First-principles data

Q: What does PBEsol give for Nb$_{3}$Be$_{2}$ in P4/mbm, tetragonal (remark: not checked against measurements)?
A: The (ρ₀λ)_a, constant mean free path is 10.7 ×10⁻¹⁶ Ω m², the (ρ₀λ)_c, constant mean free path is 7.31 ×10⁻¹⁶ Ω m² and the (ρ₀λ)_avg, average over transport directions, constant mean free path is 9.27 ×10⁻¹⁶ Ω m².

Task: estimate the harmonic transition-state theory on r2SCAN+rVV10//rev-vdW-DF2 result for the reaction CHNH* → HCN* + H* on Al-terminated θ-CuAl2(001) (remark: the same calculation in rev-vdW-DF2 missed its lab check on barriers; the surface itself rearranges).
Answer: log10 of the reverse rate constant in s⁻¹ at 300 °C, per site at unit coverages 4.2

Q: What does RPBE on rescaled r2SCAN geometries give for a freestanding (111) thin film (t = 1.86 nm) of Cu in Fm-3m, cubic (slab of 9 atomic layers, ordered F adlayer (9 atoms/nm²) on the top surface, 300 K, transport along [10-1]) (remark: not checked against measurements)?
A: The conductance per unit width in the ballistic limit is 20.7 G₀/nm, the G$_{ballistic}$/A is 0.840 ×10¹⁵ S/m², the Sharvin conductance per unit area relative to the bulk value is 0.751, the bulk-normalized conductivity (CRTA, same τ as bulk) is 0.590 and the ballistic conductance normalized to the clean-film value in the same crystallographic direction is 0.744.

Q: What does r2SCAN-D4//ωB97X-D3(BJ) give for the gas-phase dipolar dissociation e⁻ + IrBr(CO)$_{3}$ → IrBr(CO)$_{2}$⁻ + CO⁺ + e⁻ (remark: not checked against measurements)?
A: The thermochemical reaction threshold ΔE(0 K) is 13.23 eV.

Q: What does DLPNO-CCSD(T)/CBS//B3LYP-D4 plus ωB97M-V/SMD solvation give for the aqueous reaction HCl + Si(OH)(NH2)2(NHSiH3) → SiH3(NH2) + SiCl(OH)(NH2)2 (undissociated molecules at 1 mol/L in pure water, no explicit solvent) (remark: checked against only a few measurements)?
A: The Gibbs free energy of reaction at 25 °C is -38.0 kJ/mol.

Task: estimate the ωB97X-D3(BJ) result for gaseous CHF2Cl⁺ (doublet, cation of: chlorodifluoromethane).
Answer: vibrational zero-point energy 0.609 eV, smallest harmonic wavenumber 129 1/cm and highest harmonic vibrational frequency 3208 1/cm

Q: What does HSE06 give for Cl on O's site in monoclinic ZrO2 in P21/c (in its lowest form at each charge) (remark: the supercell may bias an open shell's anisotropy; not checked against measurements)?
A: The thermodynamic transition level ε(+1/0) relative to the valence band maximum at a hydrostatic volumetric strain of -1.5% is 4.920 eV, the thermodynamic transition level ε(+1/0) relative to the valence band maximum at a hydrostatic volumetric strain of +1.5% is 4.863 eV, the CTL (+1/0) referenced to the valence band edge, -2% in-plane biaxial strain on (001) is 4.970 eV, the CTL (+1/0) referenced to the valence band edge, +2% in-plane biaxial strain on (001) is 4.839 eV, the defect level E(+1/0) − E$_{v}$, uniaxially stressed along [100] to -1% strain is 4.927 eV and the defect level E(+1/0) − E$_{v}$, uniaxially stressed along [100] to +1% strain is 4.837 eV.

Q: What does PBEsol ΔSCF on r2SCAN+rVV10 geometries give for an N atom (in NH2; bonded to 2 H, and to O of the surface; accepting an H bond from O) of reacted NH (turned into NH2 (with H from the slab, on O)) on a-Al$_{2}$O$_{3}$ with OH coverage of 7.2 nm⁻² (adsorbate coverage of 0.90 per nm²) (remark: not checked against measurements; one small patch, and a learned potential made the glass; the surface is metastable, as it has a lower form; other products may be lower)?
A: The E$_{B}$(N 1s) − E$_{B}$(N 1s of N bonded to 3 H in gas-phase NH$_{3}$) is 0.47 eV.

Task: estimate the PBE0-D3(BJ) result for the gas-phase reaction Ir(mmp)3 → Ir(mmp)2 + mmp (mmp: 1-methoxy-2-methyl-2-propoxo) (remark: not checked against measurements).
Answer: bond dissociation enthalpy at 298 K 209.9 kJ/mol and ΔS$_{rxn}$ at 298 K and 1 bar 239 J/(mol K)

Task: estimate the ωB97X-D3(BJ) result for gaseous Ru(Me-amd)(CO)2⁻ (singlet, anion of: dicarbonyl(N,N'-dimethylacetamidinato)ruthenium).
Answer: distance between the central Ru atom and a coordinating N atom 2.165 Å, distance between the central Ru atom and a coordinating C atom 1.814 Å, angle between two Ru–C bonds 89 deg, smallest C–Ru–N bond angle 105 deg, widest C–Ru–N angle 166 deg and angle between two Ru–N bonds 62 deg

Task: estimate the optB88-vdW//r2SCAN+rVV10 result for the reaction [C4H10O3P]* + Ru(tmm)(CO)3 → [C4H10O3P]Ru(tmm)(CO)2* + CO (Ru(tmm)(CO)3 = tricarbonyl(trimethylenemethane)ruthenium) at a full inhibitor layer of butylphosphonic acid (bound by BuPO3H2 + OH* → PC4H10O3* + H2O; 3.4 per nm²) on amorphous SiO$_{2}$ with 4.1×10¹⁴ OH/cm² (1.45 nm² surface unit cell) (remark: not checked against measurements; an unconfirmed saddle; one patch of a glass that a learned potential made; the slab has a lower form).
Answer: E$_{TS}$ − E(separated reactants) 0.82 eV and E$_{a}$ from the adsorbed state 1.79 eV

Q: What does PBE0-D3(BJ)//ωB97X-D3(BJ) give for the gas-phase ligand exchange Ru(C2H5)Cp(CO)2 + BH3 → RuHCp(CO)2 + BH2CH2CH3 (remark: not checked against measurements)?
A: The H(products) − H(reactants) at 298 K is -84.3 kJ/mol.

Task: estimate the B3LYP-D4/C-PCM with no outer waters result for [Si(C$_{3}$H$_{2}$O$_{4}$)(OH)$_{4}$]2- in aqueous media (trigonal bipyramidal, singlet, ligand bound by 1 carboxyl O; ligand, in any protonation state: malonate).
Answer: highest harmonic vibrational frequency 3832 1/cm

Task: estimate the harmonic transition-state theory on RPBE//rev-vdW-DF2 result for the surface reaction CH$_{2}$CHCHCH(ads) + O(ads) → CH$_{2}$CHCHC(ads) + OH(ads) on Rh(111).
Answer: lg(k$_{f}$/s⁻¹) at 200 °C, site-normalised, unit coverages 0.5, lg(k$_{f}$/s⁻¹) at 300 °C, site-normalised, unit coverages 2.8, lg(k$_{f}$/s⁻¹) at 400 °C, site-normalised, unit coverages 4.4 and log10 of the reverse rate constant in s⁻¹ at 300 °C, per site at unit coverages 3.8

Q: What does r2SCAN ΔSCF on r2SCAN+rVV10 geometries give for a Zn atom (in CH3Zn; bonded to C, and to 2 O of the surface) of reacted ZnMe2 (split into CH3Zn (on O) and CH3 (on In)) on clean amorphous InGaZnO$_{4}$ (adsorbate coverage of 0.86 per nm²) (remark: not checked against measurements; one small patch, and a learned potential made the glass; other products may be lower)?
A: The core-level Zn 2p3/2 binding-energy shift (relative to Zn bonded to 2 C in gaseous ZnMe2) is -1.36 eV, the initial-state part of the Zn 2p3/2 shift (relative to Zn bonded to 2 C in gaseous ZnMe2) is -0.17 eV and the final-state (screening) part of the Zn 2p3/2 shift (relative to Zn bonded to 2 C in gaseous ZnMe2) is -1.19 eV.

Q: What does r2SCAN give for the point defect $\mathrm{Nb_{Si}}$ in zincblende Ge$_{0.5}$Si$_{0.5}$ in F-43m, cubic (remark: the spin is unsure)?
A: The unpaired-electron count n$_{unp}$ at a net charge of +1 is 0.0, the unpaired-electron count n$_{unp}$ at a net charge of 0 is 1, the unpaired-electron count n$_{unp}$ at a net charge of -1 is 2, the μ_Nb in the PAW sphere at defect charge state q = 0 is 0.76 Bohr magnetons and the μ_Nb in the PAW sphere at defect charge state q = -1 is 1.26 Bohr magnetons.